Calculated properties

We ran DFT-r2SCAN on the Pt_Sn defect in D019 Ti3Sn (No. 194) (Pt doping level: 8.33%) (remark: doubtful: the average over energy may be far from the value at the Fermi level itself, and can even change the other way) and found that its density of states within about 0.4 eV of the Fermi energy is 1.099 states/eV per atom. We ran revTPSS on the P_Sb defect in SrYSb (No. 139) (P doping level: 10%) and found that its density of states within about 0.4 eV of the Fermi energy is 1.024 states/eV per atom. When the neutral Si_Hf defect in HfTa2Si2 (No. 127) (supercell size: 40 atoms) is calculated with DFT-PBEsol, the density of states within about 0.4 eV of the Fermi energy is 0.337 states/eV per atom. When Ga substituting for Ca (6-fold site) in Ca5Ir3O12 (P-62m) (1 in 10) is calculated with r2SCAN+SOC, the density of states within about 0.4 eV of the Fermi energy is 0.394 states/eV per atom. When V2Al3 (No. 12) is calculated with DFT-r2SCAN (remark: doubtful: the average over energy may be far from the value at the Fermi level itself, and can even change the other way), the density of states within about 0.4 eV of the Fermi energy is 0.408 states/eV per atom. When a neutral Ca vacancy (site 2 of 2) in Ca8As5P (I-4) (28-atom cell) is calculated with MS-PBEl, the density of states within about 0.4 eV of the Fermi energy is 0.166 states/eV per atom. We ran DFT-r2SCAN on a neutral Cu-on-Al antisite (next to 12 Al) in CuAl7 (P1) (32-atom cell) and found that its density of states within about 0.4 eV of the Fermi energy is 0.317 states/eV per atom. When Ge2C (No. 119) is calculated with vdW-DF3-opt1 (remark: doubtful: the average over energy may be far from the value at the Fermi level itself, and can even change the other way), the density of states within about 0.4 eV of the Fermi energy is 0.081 states/eV per atom. When Nb4W5Mo (No. 123) is calculated with WC, the density of states within about 0.4 eV of the Fermi energy is 0.582 states/eV per atom. We ran DFT-HSE06 on the Au_Pt defect (12-fold site) in Ti5Pt3 (No. 115) (1/12 substitution) and found that its density of states within about 0.4 eV of the Fermi energy is 0.498 states/eV per atom. We ran rev-vdW-DF2 on the neutral V_Pt defect (site 3 of 3) in HfPt3Se6Te2 (No. 156) (supercell size: 36 atoms) and found that its density of states within about 0.4 eV of the Fermi energy is 0.366 states/eV per atom. We ran r2SCAN+D3(BJ)-ATM on the neutral Sn_Pd defect (site 1 of 3) in Pd5Sn (No. 65) (supercell size: 36 atoms) and found that its density of states within about 0.4 eV of the Fermi energy is 0.552 states/eV per atom.